DFT results

| formula | space group | system | functional | remark | result |
|---|---|---|---|---|---|
| an extra Ta atom in hydrogenated amorphous silicon carbonitride (SiCN:H) with 39% H | - | charge +2, Fermi level at mid-gap, mean over cells' lowest sites | HSE06 on r2SCAN geometries | not checked against measurements; the glass is a bond-switching model; the glass settled further in some cells | solution energy relative to an isolated Ta atom -3.82 eV |
| amorphous form of Ga2O3 | - | Ga atom (bonded to 5 O; 3.16 Å from the defect) at interstitial H (charge -1; as H on metal; nearest metals Ga at 1.6 Å, Ga at 2.8 Å, Ga at 2.9 Å, Ga at 3.0 Å and Ga at 3.2 Å) | r2SCAN meta-GGA | such values missed their lab check; a learned potential made the glass; usually not the lowest form at this charge | ⁷¹Ga quadrupole coupling constant (C_Q) -6.3 MHz; asymmetry η_Q of the quadrupole coupling tensor 0.23 |
| AlCTa2 | P63/mmc | one extra Ti atom, on an Al site, having kicked out the Al atom | r2SCAN meta-GGA | - | Ti magnetic moment 0 Bohr magnetons; defect relaxation volume 15.4 Å³; closest Ti-Al contact 2.79 Å; closest Ti-Ta contact 2.90 Å |
| OZn | - | sodium-sulfur pair (Na_Zn–S_O), charge 0, spin 1/2, about C3v symmetry, nucleus: Zn with 4 O at 1.94 to 2.01 Å, 5.04 Å from the atom with the most spin, mean of 3 alike | DD-PBE0 on HSE06 geometries | this charge is never the stable one; the isotropic part lacks core polarization | ⁶⁷Zn isotropic hyperfine interaction A_iso -2.69 MHz; axial hyperfine parameter b(⁶⁷Zn) (where A∥ = a + 2b) 0.40 MHz |